Calculated properties

alpha-Al2O3 in R-3c, Si on Al's site next to interstitial H, charge +1, spin 1/2, about C1 symmetry, nucleus: O with 4 Al at 1.86 to 1.99 Å and 1 H at 2.02 Å, 2.02 Å from the atom with the most spin / PBEsol on HSE06 geometries (remark: this charge is never the stable one) / ¹⁷O isotropic hyperfine coupling constant: -40.4 MHz / A_dip(¹⁷O) (A∥ = A_iso + 2A_dip): -10.6 MHz / ¹⁷O NQCC: 2.00 MHz / integrated spin magnetization in the atom's Voronoi volume: 0.061 electrons
β-Ga2O3 in No. 12, C-C pair (CO–CO), charge -1, spin 1/2, on the O site with 3 Ga at a mean 1.87 Å and the O site with 3 Ga at a mean 1.87 Å, about C2h symmetry, nucleus: O with 3 Ga at 1.85 to 1.94 Å, 3.39 Å from the atom with the most spin, mean of 4 alike / DFT-HSE06 / ¹⁷O isotropic hyperfine coupling constant: -2.13 MHz / A_dip(¹⁷O) (A∥ = A_iso + 2A_dip): -1.41 MHz / ¹⁷O NQCC: 5.31 MHz / EFG asymmetry (Vxx − Vyy)/Vzz: 0.40 / integrated spin magnetization in the atom's Voronoi volume: 0.007 electrons / site-projected net spin of p character (PAW sphere): 0.005 electrons
monoclinic HfO2 in No. 14, O-H pair (O_i–H_i), charge 0, spin 1/2, about C1 symmetry, nucleus: O with 3 Hf at 2.03 to 2.11 Å, 2.35 Å from the atom with the most spin / DFT-HSE06 (remark: this charge is never the stable one) / ¹⁷O isotropic hyperfine coupling constant: -25.6 MHz / A_dip(¹⁷O) (A∥ = A_iso + 2A_dip): -12.9 MHz / ¹⁷O NQCC: 1.06 MHz / EFG asymmetry (Vxx − Vyy)/Vzz: 0.34 / integrated spin magnetization in the atom's Voronoi volume: 0.073 electrons / l = 0 projected spin population in the atom's PAW sphere: 0.004 electrons
quartz (SiO2) in No. 154, oxygen divacancy (VO–VO), charge +1, spin 1/2, about C1 symmetry, nucleus: O with 2 Si at 1.61 to 1.64 Å, 1.64 Å from the atom with the most spin, the lower in isotropic coupling's size of 2 such / r²SCAN on HSE06 geometries (remark: this charge is never the stable one; in a test radical the isotropic part was over 25% off the all-electron value) / ¹⁷O isotropic hyperfine coupling constant: -25.5 MHz / A_dip(¹⁷O) (A∥ = A_iso + 2A_dip): -11.1 MHz
HfZrO4 in Pc, interstitial O, polar orthorhombic phase, Hf and Zr in alternate (001) planes, charge +1, spin 1/2, about C1 symmetry, nucleus: O with 2 Zr at 2.04 to 2.21 Å and 1 Hf at 2.14 Å, 2.45 Å from the atom with the most spin / r²SCAN on HSE06 geometries (remark: this charge is never the stable one; in a test radical the isotropic part was over 25% off the all-electron value) / ¹⁷O isotropic hyperfine coupling constant: -7.20 MHz / A_dip(¹⁷O) (A∥ = A_iso + 2A_dip): -9.23 MHz
alpha-quartz GeO2, oxygen divacancy (VO–VO), charge -1, spin 1/2, about C2 symmetry, nucleus: O with 2 Ge at 1.71 to 1.83 Å, 1.83 Å from the atom with the most spin, mean of 2 alike / DFT-HSE06 / ¹⁷O isotropic hyperfine coupling constant: 3.06 MHz / A_dip(¹⁷O) (A∥ = A_iso + 2A_dip): -3.70 MHz / ¹⁷O NQCC: -7.54 MHz / EFG asymmetry (Vxx − Vyy)/Vzz: 0.50 / integrated spin magnetization in the atom's Voronoi volume: 0.018 electrons / site-projected net spin of p character (PAW sphere): 0.015 electrons
monoclinic ZrO2, substitutional C on the O site (CO), charge +3, spin 1/2, on the O site with 3 Zr at a mean 2.09 Å, about C1 symmetry, nucleus: O with 1 C at 1.38 Å and 2 Zr at 2.21 to 2.23 Å, 1.38 Å from the atom with the most spin / DFT-HSE06 / ¹⁷O isotropic hyperfine coupling constant: -11.5 MHz / A_dip(¹⁷O) (A∥ = A_iso + 2A_dip): -18.7 MHz / ¹⁷O NQCC: -7.22 MHz / EFG asymmetry (Vxx − Vyy)/Vzz: 0.58 / integrated spin magnetization in the atom's Voronoi volume: 0.107 electrons / l = 0 projected spin population in the atom's PAW sphere: 0.002 electrons
bixbyite In2O3 in Ia-3, Na on In's site, charge -1, spin 1/2, on the In site with 6 O at a mean 2.18 Å, about C1 symmetry, nucleus: O with 4 In at 2.13 to 2.25 Å, 2.69 Å from the atom with the most spin / DD-PBE0 on HSE06 geometries (remark: this charge is never the stable one) / ¹⁷O isotropic hyperfine coupling constant: -4.96 MHz / A_dip(¹⁷O) (A∥ = A_iso + 2A_dip): -11.1 MHz / ¹⁷O NQCC: -2.08 MHz / integrated spin magnetization in the atom's Voronoi volume: 0.060 electrons
InGaZnO4 in No. 10, vacancy-W pair (VZn–WIn), Ga and Zn ordered in rows, charge +2, spin 1/2, on the In site with 6 O at a mean 2.19 Å, about C1 symmetry, nucleus: O with 1 Zn at 1.99 Å and 3 In at 2.16 to 2.18 Å, 2.92 Å from the atom with the most spin / r²SCAN on HSE06 geometries (remark: not fully relaxed; in a test radical the isotropic part was over 25% off the all-electron value) / ¹⁷O isotropic hyperfine coupling constant: -4.40 MHz / A_dip(¹⁷O) (A∥ = A_iso + 2A_dip): -5.27 MHz
rutile (TiO2), missing Ti atom (VTi), charge -1, spin 1/2, about C1 symmetry, nucleus: O with 3 Ti at 1.89 to 2.03 Å, 2.46 Å from the atom with the most spin / PBEsol on HSE06 geometries (remark: this charge is never the stable one; the state is in doubt) / ¹⁷O isotropic hyperfine coupling constant: -10.1 MHz / A_dip(¹⁷O) (A∥ = A_iso + 2A_dip): -7.27 MHz / integrated spin magnetization in the atom's Voronoi volume: 0.045 electrons
wurtzite ZnO in P63mc, vacancy of Zn next to interstitial H, charge 0, spin 1/2, about C1 symmetry, nucleus: O with 4 Zn at 1.96 to 1.99 Å, 3.03 Å from the atom with the most spin / PBEsol on HSE06 geometries / ¹⁷O isotropic hyperfine coupling constant: -0.78 MHz / A_dip(¹⁷O) (A∥ = A_iso + 2A_dip): -5.82 MHz / ¹⁷O NQCC: -0.63 MHz / integrated spin magnetization in the atom's Voronoi volume: 0.034 electrons
hafnon (HfSiO4), silicon–oxygen divacancy (VSi–VO), charge -1, spin 1/2, about C1 symmetry, nucleus: O with 2 Hf at 1.92 to 1.99 Å, 2.58 Å from the atom with the most spin / DFT-HSE06 (remark: this charge is never the stable one) / ¹⁷O isotropic hyperfine coupling constant: -10.3 MHz / A_dip(¹⁷O) (A∥ = A_iso + 2A_dip): -3.95 MHz / ¹⁷O NQCC: 1.84 MHz / EFG asymmetry (Vxx − Vyy)/Vzz: 0.19 / integrated spin magnetization in the atom's Voronoi volume: 0.020 electrons / l = 0 projected spin population in the atom's PAW sphere: 0.001 electrons
MgO, oxygen–magnesium divacancy (VO–VMg), charge -1, spin 1/2, about C4v symmetry, nucleus: O with 5 Mg at 1.99 to 2.06 Å, 4.81 Å from the atom with the most spin, mean of 4 alike / DFT-HSE06 / ¹⁷O isotropic hyperfine coupling constant: -8.03 MHz / A_dip(¹⁷O) (A∥ = A_iso + 2A_dip): -1.61 MHz / ¹⁷O NQCC: 1.30 MHz / EFG asymmetry (Vxx − Vyy)/Vzz: 0.29 / integrated spin magnetization in the atom's Voronoi volume: 0.013 electrons / l = 0 projected spin population in the atom's PAW sphere: 0.001 electrons
4H-SiC in P63mc, O on C's site next to interstitial F, 4H polytype, charge 0, spin 1/2, on the quasi-cubic site of C, about Cs symmetry, nucleus: O with 2 Si at 1.63 Å, part of the defect, 2.94 Å from the atom with the most spin / r²SCAN on HSE06 geometries (remark: in a test radical the isotropic part was over 25% off the all-electron value) / ¹⁷O isotropic hyperfine coupling constant: -28.0 MHz / A_dip(¹⁷O) (A∥ = A_iso + 2A_dip): -0.46 MHz
A-type La2O3, oxygen divacancy (VO–VO), charge +1, spin 1/2, on the O site with 6 La at a mean 2.73 Å and the O site with 4 La at a mean 2.39 Å, about Cs symmetry, nucleus: O with 6 La at 2.59 to 2.82 Å, 2.59 Å from the atom with the most spin / DD-PBE0 on HSE06 geometries / ¹⁷O isotropic hyperfine coupling constant: -5.63 MHz / A_dip(¹⁷O) (A∥ = A_iso + 2A_dip): -1.00 MHz / ¹⁷O NQCC: 0.57 MHz / integrated spin magnetization in the atom's Voronoi volume: 0.007 electrons